Task: estimate the DFT-r2SCAN result for Cu on Ta's site in amorphous TaB2 (mean over sites) (remark: not checked against measurements; a learned potential made the glass; some hops differ from the host atom's; only 2 sites gave a value; sites were chosen for an easy hop of the host's atom).
Answer: binding energy to a neighbouring Ta vacancy (positive if they attract) -0.05 eV

Q: What does DFT-r2SCAN give for Pd on Ta's site in amorphous Ta75Si25 (mean over sites) (remark: not checked against measurements; a learned potential made the glass; sites were chosen for an easy hop of the host's atom)?
A: The binding energy to a neighbouring Ta vacancy (positive if they attract) is 0.19 eV, the barrier to hop into a neighbouring Ta vacancy is 0.71 eV and the activation energy of the vacancy hop relative to Ta's own (barrier difference less binding) is 0.04 eV.

Task: estimate the DFT-r2SCAN result for substitutional Ti on the Ta site in amorphous Ta39Al14N47 (site average) (remark: not checked against measurements; a learned potential made the glass; sites were chosen for an easy hop of the host's atom).
Answer: binding energy to a neighbouring Ta vacancy (positive if they attract) -0.22 eV, barrier to hop into a neighbouring Ta vacancy 0.99 eV and activation energy of the vacancy hop relative to Ta's own (barrier difference less binding) -0.26 eV

Task: estimate the PBEsol on r²SCAN geometries result for Pd on Ta's site in amorphous TaB2 (mean over sites) (remark: not checked against measurements; a learned potential made the glass; only 2 sites gave a value; sites were chosen for an easy hop of the host's atom).
Answer: binding energy to a neighbouring Ta vacancy (positive if they attract) 0.08 eV and activation energy of the vacancy hop relative to Ta's own (barrier difference less binding) -1.89 eV